Computed values

TaSbO₅ (Amm2), [010] axis strained by -2.4%, remaining dimensions unchanged by SevenNet-l3i5 (machine-learned potential) -> strain energy Es 8.266 meV per atom, stress along the uniaxial loading direction (positive for tension) -7.964 GPa
V₆CoNi (Pm-3), ε_[001] = +1%, uniaxial by PET-OMat-S (machine-learned potential) -> strain energy Es 1.226 meV per atom, stress along the uniaxial loading direction (positive for tension) 3.122 GPa
GeSSe, sheet, in-plane εxx = εyy = -2% by PBE+D3(BJ) -> strain energy Es 8.639 meV per atom, mean in-plane 2D stress (positive = tensile) -2.027 N/m
stannite-type Cu₂ZnGeTe₄, ε_[001] = -1.5%, uniaxial by PET-OMat-S (machine-learned potential) -> strain energy Es 0.761 meV per atom, stress along the uniaxial loading direction (positive for tension) -0.565 GPa
NiAs-type titanium monoarsenide, -0.8% biaxial strain parallel to (0001) by PET-MAD-S 1.6 (machine-learned potential) -> strain energy Es 1.263 meV per atom, mean biaxial stress (tension positive) -1.332 GPa
Nb₂VN₃ (Cm), ε_[001] = +3%, uniaxial by CHGNet 0.3.0 (machine-learned potential) -> strain energy Es 3.473 meV per atom, stress along the uniaxial loading direction (positive for tension) 3.484 GPa
α-caesium chloride, (001)-plane biaxial strain: +1.5%, cell clamped out of plane by GGA-PBEsol -> strain energy Es 1.830 meV per atom, mean biaxial stress (tension positive) 0.652 GPa
WMoS₂Se₂, sheet, uniaxially strained by +3.2% along a shortest lattice vector by GGA-PBE -> strain energy Es 10.32 meV per atom, σ2D (uniaxial, tensile positive) 3.364 N/m
hexagonal boron nitride, ε_[0001] = +3%, uniaxial by r²SCAN+rVV10 -> strain energy Es 0.231 meV per atom, stress along the uniaxial loading direction (positive for tension) 0.997 GPa
In₂GaAlN₄ (I-4), sheared by +4.5% between the [100] and [001] axes by GGA-PBEsol -> strain energy Es 9.647 meV per atom, shear stress σs 5.282 GPa
SnGe₃Si₈ (P3m1), -1.2% biaxial strain parallel to (0001) by MACE-MPA-0 (machine-learned potential) -> strain energy Es 3.295 meV per atom, mean biaxial stress (tension positive) -2.018 GPa
willemite-II trisilicon tetranitride, [111] axis strained by +2.4%, remaining dimensions unchanged by MACE-MPA-0 (machine-learned potential) -> strain energy Es 9.114 meV per atom, stress along the uniaxial loading direction (positive for tension) 12.19 GPa
KZnLaH₆ (P3m1), sheared by +3% between the [0001] and [1-100] axes by PET-MAD-S 1.6 (machine-learned potential) -> strain energy Es 1.503 meV per atom, shear stress σs 1.411 GPa
Cd3HgS3Se (Pm), +3% uniaxial strain along [001] by SevenNet-l3i5 (machine-learned potential) -> strain energy Es 3.288 meV per atom, stress along the uniaxial loading direction (positive for tension) 1.318 GPa
TiGeSiO₆ (P2), -1% biaxial strain parallel to (001) by GGA-PBEsol -> strain energy Es 1.534 meV per atom, mean biaxial stress (tension positive) -1.290 GPa
WSeTe, sheet, in-plane εxx = εyy = -1.2% by GGA-PBEsol -> strain energy Es 4.023 meV per atom, mean in-plane 2D stress (positive = tensile) -1.662 N/m
Mg₄GeSiO₈ (P3m1), +3% biaxial strain parallel to (0001) by rigid-ion Morse (force field) -> strain energy Es 11.23 meV per atom, mean biaxial stress (tension positive) 5.038 GPa
Ag₂PdSn (Pm), +1% biaxial strain parallel to (001) by SevenNet-l3i5 (machine-learned potential) -> strain energy Es 1.144 meV per atom, mean biaxial stress (tension positive) 0.999 GPa
HfZr₃O₈ (Amm2), -3% biaxial strain parallel to (001) by SevenNet-0 (machine-learned potential) -> strain energy Es 33.40 meV per atom, mean biaxial stress (tension positive) -15.48 GPa
MoTeO6 (Pmn21), -1.5% biaxial strain in the (010) plane by rev-vdW-DF2 -> strain energy Es 4.498 meV per atom, mean biaxial stress (tension positive) -3.877 GPa
TiPBr (P-6m2), +1.5% biaxial strain parallel to (0001) by rVV10 -> strain energy Es 4.600 meV per atom, mean biaxial stress (tension positive) 2.041 GPa
HfSi₂O₆ (C222), -0.8% biaxial strain parallel to (100) by GGA-PBEsol -> strain energy Es 1.216 meV per atom, mean biaxial stress (tension positive) -1.184 GPa
CsPbSnI₅ (Fmmm), [010] axis strained by +1%, remaining dimensions unchanged by GGA-PBE -> strain energy Es 0.297 meV per atom, stress along the uniaxial loading direction (positive for tension) 0.225 GPa
Ba2ZrTiO6 (P4/mmm), -1.2% biaxial strain in the (001) plane by MACE-MPA-0 (machine-learned potential) -> strain energy Es 4.169 meV per atom, mean biaxial stress (tension positive) -4.019 GPa
SnGeO₄ (P2₁/c), -0.5% biaxial strain parallel to (001) by GGA-PBEsol -> strain energy Es 0.684 meV per atom, mean biaxial stress (tension positive) -1.699 GPa
WTiO₄ (Cmmm), ε_[001] = +2.25%, uniaxial by MS2 (remark: doubtful: it includes the strain energy of another functional's geometry) -> strain energy Es 0.397 meV per atom
MoAg (P4/mmm), -1.2% biaxial strain parallel to (001) by GGA-PBEsol (remark: doubtful) -> strain energy Es 5.796 meV per atom
TiNb₄Ru₅ (P4/mmm), sheared by +3.6% between the [001] and [100] axes by PET-OMat-S (machine-learned potential) -> strain energy Es 3.928 meV per atom, shear stress σs 2.212 GPa
AuAg₉In₂ (Cmmm), +2.4% biaxial strain parallel to (001) by GGA-PBE (remark: doubtful) -> strain energy Es 2.756 meV per atom
HfZrTi₂O₈ (C222), ε_[010] = -3%, uniaxial by r²SCAN -> strain energy Es 5.258 meV per atom, stress along the uniaxial loading direction (positive for tension) -4.223 GPa
C54 titanium digermanide (Fddd), sheared by +1.8% between the [010] and [001] axes by PET-MAD-S 1.6 (machine-learned potential) -> strain energy Es 1.109 meV per atom, shear stress σs 1.292 GPa
Zr₆FeTe₂ (P-62m), ε_[1-100] = -1.5%, uniaxial by PET-OMat-S (machine-learned potential) -> strain energy Es 1.402 meV per atom, stress along the uniaxial loading direction (positive for tension) -1.437 GPa